DFT results

According to PBE+U, orthorhombic Ba$_{2}$LaFe$_{3}$O$_{7}$ (No. 69) has a net magnetization of 0.1 Bohr magnetons per atom.

At the DFT (PBEsol) level, monoclinic CoPt$_{2}$Ni$_{3}$ (No. 8) shows a formation enthalpy of 0.0 eV/atom.

According to rev-vdW-DF2, rhombohedral NiBrI (No. 160) (biaxial ε$_{∥}$ = +3%, (0001) plane) has an average volume per atom of 26 Å^3/atom.

According to DFT (PBEsol), rhombohedral TiBiRu$_{2}$O$_{6}$ (No. 146) (biaxial ε$_{∥}$ = +2%, (11$\bar{2}$0) plane) has a computed energy band gap of 0.0 eV.

At the DFT (PBEsol) level, hexagonal ordered Ta$_{0.5}$Nb$_{0.5}$P (No. 187) shows a mean density of states in a window of roughly ±0.2 eV centred on E$_{F}$ of 0.171 states/eV per atom and a mean Fermi speed of 3.711 10⁵ m/s.

According to r2SCAN meta-GGA, Ti$_{3}$C$_{2}$Al MAX phase has a formation enthalpy of -0.9 eV/atom.

According to DFT (PBE), PbCd3Se2Te2 (R3m) has an average volume per atom of 28 Å^3/atom.

At the DFT (PBEsol) level, LaCoO3 (Imma) (-1.5% biaxial strain in the (010) plane) shows a mean density of states in a window of roughly ±0.2 eV centred on E$_{F}$ of 0.690 states/eV per atom, a spin polarization near E$_{F}$ of -65.24 %, a maximum local spin moment of 1.091 Bohr magnetons, an E$_{strained}$ − E$_{unstrained}$ of 4.561 meV atom⁻¹ and an average in-plane stress (tensile positive) of -4.566 GPa.

At the r2SCAN meta-GGA level, monoclinic CoMnBO$_{4}$ (No. 14) shows a maximum local spin moment of 3.820 Bohr magnetons.

According to MACE-MPA-0 (machine-learned potential), trigonal Ta$_{2}$CN (No. 156) (under biaxial strain of -3% in the (0001) plane, other dimensions fixed) has an E$_{strained}$ − E$_{unstrained}$ of 38.16 meV atom⁻¹ and an average in-plane stress (tensile positive) of -17.71 GPa.

At the DFT (PBE) level, monoclinic NaLi$_{2}$Bi$_{3}$S$_{6}$ (No. 12) (biaxial ε$_{∥}$ = -1.5%, (010) plane) shows an average volume per atom of 22 Å^3/atom.

According to PET-OMAD-S (machine-learned potential), rhombohedral In$_{4}$GaAl$_{2}$P$_{7}$ (No. 160) has an average volume per atom of 23 Å^3/atom.